Crystal  Symmetry  Case  Functional  Density of states within about 0.4 eV of the Fermi level [states/eV per atom]
Al1 Ga1 La1 Y1  F-43m  neutral vacant Al site, 32-atom supercell  r2SCAN  0.517
In1 Ni3 Se2 Sn1  R-3m  neutral Se interstitial, 28-atom supercell  PBEsol  0.466
Ag4 Pd1 Sn1  C2  -  r2SCAN  0.258
Ti2AlN  P63/mmc  Ag substituting for Al, 12.5% Ag  AM05  0.462
Ga3 Pt1 Zr4  Pmm2  -  PBEsol  0.714
ScPd  Pm-3m  Ag substituting for Pd, 6.25% Ag  r2SCAN  0.646
Cu4 Si4 Zr3  C2/m  Ta replacing Zr (12-fold site), substitution level 1/9  WC  0.436
TiHf2NbO8  Pmm2  -  PBEsol  0.147